formula & system & theory & remark & initial-state ΔBE(Zn 1s) vs. the Zn mean in the defect-free film [eV] & Zn 1s binding energy shift in the initial-state approximation, relative to the same atom without the defect [eV] \\
\hline
a-In–Ga–Zn–O with cation ratio In:Ga:Zn = 1:1:2 & Zn atom (bonded to 4 O; 3.35 Å from the defect) at interstitial H (charge +1; as a hydroxyl; nearest metals In at 2.7 Å, In at 2.8 Å, Zn at 2.9 Å, Zn at 2.9 Å and Ga at 3.1 Å) & r2SCAN & not checked against measurements; a learned potential made the glass; without the cell's charged background, about 0.2 eV higher per unit of positive charge; with the core hole its sign may differ & -0.45 & -0.04 \\
a-InGaZnO4 (cooling rate 270 K/ps) & Zn atom (bonded to 4 O; 2.58 Å from the defect) at interstitial H (charge +1; as a hydroxyl; nearest metals Zn at 2.6 Å, In at 2.6 Å, In at 2.7 Å, Zn at 2.9 Å and Ga at 3.2 Å) & r2SCAN & not checked against measurements; a learned potential made the glass; includes a lasting rearrangement of the glass; without the cell's charged background, about 0.2 eV higher per unit of positive charge; with the core hole its sign may differ & 0.20 & 0.13 \\
a-In–Ga–Zn–O with cation ratio In:Ga:Zn = 2:1:3 & Zn atom (neighbours O at 1.99, 2.05 and 2.06 Å; H at 1.60 Å; nearest metal Zn at 2.70 Å; 1.6 Å from the defect) at an O vacancy holding two H (charge 0; as two H on metals; the missing O was bonded to 2 In and 2 Zn; nearest metals In at 2.2 Å, In at 2.2 Å, Zn at 2.4 Å, Zn at 3.1 Å and Zn at 3.1 Å) & r2SCAN & not checked against measurements; a learned potential made the glass; with the core hole its sign may differ & 0.53 & 0.21 \\
a-In–Ga–Zn–O with cation ratio In:Ga:Zn = 3:1:2 & Zn atom (bonded to 5 O; 2.99 Å from the defect) at an O vacancy with one H 3.6 Å away (charge -1; as H on metal; the missing O was bonded to 3 In and 1 Ga; the metals nearest to the vacant site are Zn at 1.5 Å, Ga at 1.6 Å, In at 2.5 Å, Zn at 2.8 Å and Zn at 3.5 Å) & r2SCAN & not checked against measurements; a learned potential made the glass; it may ionize in a larger cell; metals trap two of the electrons, and in HSE06 such forms are almost never as stable as charge +1; without the cell's charged background, about 0.2 eV higher per unit of positive charge; with the core hole its sign may differ & -0.12 & 0.02 \\
amorphous In-Zn-O with In:Zn = 1:3 & Zn atom (bonded to 4 O; 2.36 Å from the defect) at interstitial H (charge -1; as a hydroxyl; nearest metals Zn at 2.4 Å, Zn at 2.9 Å, In at 2.9 Å, Zn at 2.9 Å and In at 3.0 Å) & r2SCAN & not checked against measurements; a learned potential made the glass; it may ionize in a larger cell; metals trap two of the electrons, and in HSE06 such forms are almost never as stable as charge +1; includes a lasting rearrangement of the glass; without the cell's charged background, about 0.2 eV higher per unit of positive charge; with the core hole its sign may differ & -0.30 & -0.43 \\
amorphous Ga-Zn-O with Ga:Zn = 1:2 & Zn atom (bonded to 4 O; 3.79 Å from the defect) at interstitial H (charge -1; as a hydroxyl; nearest metals Zn at 2.4 Å, Zn at 2.4 Å, Zn at 2.4 Å, Zn at 2.7 Å and Ga at 2.9 Å) & r2SCAN & not checked against measurements; a learned potential made the glass; it may ionize in a larger cell; metals trap two of the electrons, and in HSE06 such forms are almost never as stable as charge +1; includes a lasting rearrangement of the glass; without the cell's charged background, about 0.2 eV higher per unit of positive charge; with the core hole its sign may differ & -0.61 & 0.10 \\
amorphous In-Zn-O with In:Zn = 1:5 & Zn atom (bonded to 4 O; 3.19 Å from the defect) at interstitial H (charge +1; as a hydroxyl; nearest metals Zn at 2.2 Å, Zn at 2.3 Å, Zn at 2.5 Å, Zn at 2.8 Å and Zn at 2.9 Å) & r2SCAN & not checked against measurements; a learned potential made the glass; without the cell's charged background, about 0.2 eV higher per unit of positive charge; with the core hole its sign may differ & -0.20 & -0.05 \\
amorphous In-Zn-O with In:Zn = 1:2 & Zn atom (bonded to 4 O; 3.40 Å from the defect) at an O vacancy holding one H (charge -1; as H on metal; the missing O was bonded to 3 In and 1 Zn; nearest metals In at 2.2 Å, In at 2.2 Å, Zn at 2.3 Å, In at 2.3 Å and In at 3.1 Å) & r2SCAN & not checked against measurements; a learned potential made the glass; it may ionize in a larger cell; metals trap two of the electrons, and in HSE06 such forms are almost never as stable as charge +1; without the cell's charged background, about 0.2 eV higher per unit of positive charge; with the core hole its sign may differ & -0.17 & -0.03 \\
a-In–Ga–Zn–O with cation ratio In:Ga:Zn = 5:1:3 & Zn atom (bonded to 4 O; 3.46 Å from the defect) at interstitial H (charge -1; as a hydroxyl; nearest metals Zn at 2.6 Å, Zn at 2.6 Å, In at 2.6 Å, In at 2.6 Å and Ga at 2.7 Å) & r2SCAN & not checked against measurements; a learned potential made the glass; metals trap two of the electrons, and in HSE06 such forms are almost never as stable as charge +1; includes a lasting rearrangement of the glass; without the cell's charged background, about 0.2 eV higher per unit of positive charge; with the core hole its sign may differ & -0.12 & -0.05 \\
a-In–Ga–Zn–O with cation ratio In:Ga:Zn = 1:4:1 & Zn atom (bonded to 5 O; to 4 O without the defect; 2.69 Å from the defect) at interstitial H (charge -1; as a hydroxyl; nearest metals Zn at 2.4 Å, Ga at 2.5 Å, In at 2.6 Å, Zn at 2.7 Å and Zn at 2.7 Å) & r2SCAN & not checked against measurements; a learned potential made the glass; it may ionize in a larger cell; metals trap two of the electrons, and in HSE06 such forms are almost never as stable as charge +1; without the cell's charged background, about 0.2 eV higher per unit of positive charge; with the core hole its sign may differ & 0.08 & 0.03 \\
amorphous Ga-Zn-O with Ga:Zn = 1:1 & Zn atom (bonded to 5 O; 2.96 Å from the defect) at interstitial H (charge -1; as a hydroxyl; nearest metals Zn at 2.4 Å, Zn at 2.5 Å, Ga at 2.6 Å, Ga at 2.8 Å and Zn at 3.0 Å) & r2SCAN & not checked against measurements; a learned potential made the glass; metals trap two of the electrons; includes a lasting rearrangement of the glass; without the cell's charged background, about 0.2 eV higher per unit of positive charge; with the core hole its sign may differ & -0.14 & 0.09 \\
amorphous In-Ga-Zn oxide (In:Ga:Zn = 1:3:2) & Zn atom (neighbours O at 1.91, 1.93 and 2.02 Å; H at 1.82 Å; nearest metal Zn at 3.00 Å; 1.82 Å from the defect) at interstitial H (charge -1; as H on metal; nearest metals Zn at 1.8 Å, In at 2.0 Å, Zn at 2.0 Å, Ga at 3.1 Å and Zn at 3.6 Å) & r2SCAN & not checked against measurements; a learned potential made the glass; usually not the lowest form at this charge; includes a lasting rearrangement of the glass; without the cell's charged background, about 0.2 eV higher per unit of positive charge; with the core hole its sign may differ & 0.39 & 0.81 \\